DFT results

formula; symmetry; functional; result
In2SnS4; Pnma, orthorhombic; DFT (r2SCAN); "average In Bader charge 1.41 e; average Sn Bader charge 1.09 e; average S Bader charge -0.98 e"
La4CoSnBi; Cmcm, orthorhombic; DFT (r2SCAN); "average La Bader charge 1.25 e; average Co Bader charge -1.35 e; average Sn Bader charge -1.95 e; average Bi Bader charge -1.72 e"
ZrNi4Ga2Al; R-3m, rhombohedral; DFT (r2SCAN); "average Zr Bader charge 1.63 e; average Ni Bader charge -0.94 e; average Ga Bader charge 0.11 e; average Al Bader charge 1.89 e"
Cs3Y2BiTe6; C2/m, monoclinic; r²SCAN+rVV10; "average Cs Bader charge 0.75 e; average Y Bader charge 1.89 e; average Bi Bader charge 0.92 e; average Te Bader charge -1.16 e"
Pt6GaSi; I-42m; DFT (r2SCAN); "average Pt Bader charge -0.44 e; average Ga Bader charge 1.00 e; average Si Bader charge 1.64 e"
CaV4O6; P21/m; r²SCAN+U; "average Ca Bader charge 1.56 e; average V Bader charge 1.70 e; average O Bader charge -1.39 e"
InAl2F9; P321, trigonal; DFT (r2SCAN); "average In Bader charge 2.28 e; average Al Bader charge 2.65 e; average F Bader charge -0.84 e"
SrMg2Sn2; P2_1/m, monoclinic; DFT (r2SCAN); "average Sr Bader charge 1.39 e; average Mg Bader charge 1.45 e; average Sn Bader charge -2.15 e"